First-principles data

compound  symmetry  measured  method  result
CuIn4Nb5O20  P2/c  -  DFT (r2SCAN)  D_calc 6.13 g cm⁻³; energy above the convex hull of competing phases 26 meV/atom; cohesive energy Ec 5.79 eV/atom
hexagonal Cu₃NaO₆Zr₂  P6₃/mcm  -  DFT (r2SCAN)  D_calc 4.94 g cm⁻³; energy above the convex hull of competing phases 44 meV/atom; cohesive energy Ec 5.68 eV/atom
cubic Li₂MoO₄  Fd-3m  Li2MoO4 (R-3): density 3.03 g/cm³ (single crystal)  r²SCAN+U  D_calc 3.87 g cm⁻³; energy above the convex hull of competing phases 16 meV/atom
tetragonal CuGeZr  I4/mmm  -  DFT-PBEsol  D_calc 7.89 g cm⁻³; energy above the convex hull of competing phases -45 meV/atom; D(EF) 0.28 per eV per atom
Hf9C8O2  R-3m  -  DFT-PBEsol  D_calc 12.54 g cm⁻³; energy above the convex hull of competing phases 57 meV/atom; D(EF) 0.10 per eV per atom
rhombohedral Ti₁₄V₈SiCH₃Se₄₂  R3  -  r²SCAN+rVV10  D_calc 4.82 g cm⁻³; energy above the convex hull of competing phases 46 meV/atom; cohesive energy Ec 4.57 eV/atom; D(EF) 0.36 per eV per atom
hexagonal CGa₂V₂  P6₃/mmc  -  DFT (r2SCAN)  D_calc 6.43 g cm⁻³; energy above the convex hull of competing phases -1 meV/atom; cohesive energy Ec 4.99 eV/atom; D(EF) 0.51 per eV per atom
NaCo7F16  I422  -  r²SCAN+U  D_calc 4.80 g cm⁻³; D(EF) 0.551 per eV per atom
hexagonal BaO₄Sn₃  P-62c  -  DFT (r2SCAN)  D_calc 5.93 g cm⁻³; energy above the convex hull of competing phases 33 meV/atom; cohesive energy Ec 4.75 eV/atom
cubic LiMn₂Si  F-43m  -  DFT (r2SCAN)  D_calc 4.75 g cm⁻³; energy above the convex hull of competing phases 55 meV/atom; cohesive energy Ec 3.42 eV/atom; D(EF) 0.37 per eV per atom
triclinic Au₇F₄₈HgSb₇Tc  P-1  -  r²SCAN+rVV10  D_calc 6.03 g cm⁻³; energy above the convex hull of competing phases 71 meV/atom; cohesive energy Ec 3.49 eV/atom
NaPb  P4/mmm  -  DFT (r2SCAN)  D_calc 6.86 g cm⁻³; energy above the convex hull of competing phases 51 meV/atom; cohesive energy Ec 2.17 eV/atom; D(EF) 0.43 per eV per atom
trigonal Bi₂CaO₆  P-31m  -  r²SCAN+rVV10  D_calc 7.04 g cm⁻³; energy above the convex hull of competing phases 35 meV/atom; cohesive energy Ec 4.25 eV/atom
cubic Ba₂InO₆V  Fm-3m  -  DFT (r2SCAN)  D_calc 6.67 g cm⁻³; energy above the convex hull of competing phases 108 meV/atom; cohesive energy Ec 5.52 eV/atom
hexagonal N₂TaZr  P6₃/mmc  -  DFT (r2SCAN)  D_calc 11.09 g cm⁻³; energy above the convex hull of competing phases 146 meV/atom; cohesive energy Ec 7.32 eV/atom; D(EF) 0.45 per eV per atom
rhombohedral Cu₃O₁₁Ta₃Ti  R-3c  -  r²SCAN+U  D_calc 7.72 g cm⁻³; energy above the convex hull of competing phases 21 meV/atom